We ran PBE+D3(BJ) on a neutral missing chlorine atom (next to 2 Ca and 2 Sn) in Ca2Cl3PSn in #123 (28-atom host supercell, chemical potentials taken from the elemental phases) and found that its formation energy is 3.1 eV.

When the (001) facet of beta-nickel monohydride (9.2 Å thick layer) is calculated with DFT (LDA) (remark: doubtful), the density of states within about 0.2 eV of the Fermi level is 0.513 states/eV per atom.

When the (0001) facet of diiron trisulfide in #167 (9.1 Å thick layer) is calculated with PET-MAD-S 1.6 (machine-learned potential), the surface energy is 1.5 J/m2.

We ran DFT (LDA) on a bismuth atom occupying an osmium lattice site in lithium osmate in #167 (sublattice concentration 1/8) (remark: doubtful: it includes the strain energy of another functional's geometry) and found that its substitution energy is 1.7 eV.

We ran DFT (LDA) on the (11-20) surface of CdZnS2 in P3m1 (4.0 Å film) and found that its ionization energy is 6.5 eV.

We ran DFT (LDA) on a neutral O interstitial in LiSiNO in Pca21 (32-atom cell, from the pure elements) (remark: doubtful: it includes the strain energy of another functional's geometry) and found that its formation energy is 0.5 eV.

When Zr substituting for Hf in HfNF in F-43m (1 in 16) is calculated with DFT-PBE, the calculated widest gap near the Fermi level is 3.761 eV and the calculated gap between filled and empty levels is 3.761 eV.

When O6PbSnSrTi in #216 is calculated with DFT-PBE, the density is 7.031 g/cm³, the mean distance to the nearest neighbour is 2.157 Å, the lattice constant a is 8.075 Å, the mean distance from Pb to its 12 nearest neighbours is 2.855 Å and the mean distance from Sr to its 12 nearest neighbours is 2.855 Å.